Computed values

Crystal	Symmetry	Functional	Result
Zn₂MnTe₃	Cc	r²SCAN+rVV10	electron density of states mass 1.8 m_e; effective density of conduction states at 300 K 6.1e+19 per cm³; distance to the next conduction band of its spin 0.02 eV; hole mass 0.98 m_e; hole density of states mass 2.1 m_e; effective density of valence states at 300 K 7.5e+19 per cm³
Sr₂PdNpO₆	C2/m	r2SCAN	electron density of states mass 3.8 m_e; effective density of conduction states at 300 K 1.8e+20 per cm³; distance to the next conduction band of its spin 0.62 eV; hole mass 2.7 m_e; hole density of states mass 5.9 m_e; effective density of valence states at 300 K 3.6e+20 per cm³
La₃ZnAlS₇	P6₃	r2SCAN	electron density of states mass 2.3 m_e; effective density of conduction states at 300 K 9e+19 per cm³; distance to the next conduction band 0.14 eV; hole mass 1.4 m_e; hole density of states mass 2.0 m_e; effective density of valence states at 300 K 6.8e+19 per cm³
Sr₃W₅N₁₂	Ia-3d	r2SCAN	electron density of states mass 0.88 m_e; effective density of conduction states at 300 K 2.1e+19 per cm³; distance to the next conduction band 0.00 eV; hole mass 2.5 m_e; hole density of states mass 7.1 m_e; effective density of valence states at 300 K 4.8e+20 per cm³
AgPdAs₂O₇	C2	r2SCAN	electron density of states mass 4.9 m_e; effective density of conduction states at 300 K 2.8e+20 per cm³; distance to the next conduction band of its spin 0.39 eV; hole mass 4.2 m_e; hole density of states mass 6.4 m_e; effective density of valence states at 300 K 4e+20 per cm³
AgNi(SO₄)₂	P-1	r²SCAN+U	electron density of states mass 10 m_e; effective density of conduction states at 300 K 7.9e+20 per cm³; distance to the next conduction band of its spin 0.00 eV; hole mass 16 m_e; hole density of states mass 12 m_e; effective density of valence states at 300 K 1.1e+21 per cm³
NaGaO2	Pna21	r2SCAN	electron density of states mass 0.37 m_e; effective density of conduction states at 300 K 5.7e+18 per cm³; distance to the next conduction band 3.38 eV; hole mass 3.5 m_e; hole density of states mass 4.5 m_e; effective density of valence states at 300 K 2.4e+20 per cm³
UHTe₂	R3m	r²SCAN+rVV10	electron density of states mass 4.4 m_e; effective density of conduction states at 300 K 2.3e+20 per cm³; distance to the next conduction band of its spin 0.20 eV; hole mass 8.7 m_e; hole density of states mass 11 m_e; effective density of valence states at 300 K 8.6e+20 per cm³
La(OH)₂I	P2₁/m	r2SCAN	electron density of states mass 2.7 m_e; effective density of conduction states at 300 K 1.1e+20 per cm³; distance to the next conduction band 0.10 eV; hole mass 1.4 m_e; hole density of states mass 2.4 m_e; effective density of valence states at 300 K 9.5e+19 per cm³
CaSn₂Se₃	Immm	r²SCAN+rVV10	electron density of states mass 0.45 m_e; effective density of conduction states at 300 K 7.6e+18 per cm³; distance to the next conduction band 0.58 eV; hole mass 0.16 m_e; hole density of states mass 0.29 m_e; effective density of valence states at 300 K 3.9e+18 per cm³
Gd₂TeO₆	P2₁2₁2₁	r2SCAN	electron density of states mass 0.64 m_e; effective density of conduction states at 300 K 1.3e+19 per cm³; distance to the next conduction band of its spin 0.42 eV; hole mass 17 m_e; hole density of states mass 16 m_e; effective density of valence states at 300 K 1.7e+21 per cm³
Cs₂K₃AuP₂	P6₃/mmc	r²SCAN+rVV10	electron density of states mass 0.38 m_e; effective density of conduction states at 300 K 5.8e+18 per cm³; distance to the next conduction band 0.26 eV; hole mass 1.4 m_e; hole density of states mass 3.3 m_e; effective density of valence states at 300 K 1.5e+20 per cm³